Simulation summary

r2SCAN+rVV10 predicts that Ru6TaMo5Ni4 [Fmm2, no. 42] (remark: doubtful: it includes the strain energy of another functional's geometry) has an alloy formation enthalpy from the P4mm parent compounds Ru3Mo3Ni2 and Ru3Ta3Ni2 of -6.322 meV atom⁻¹.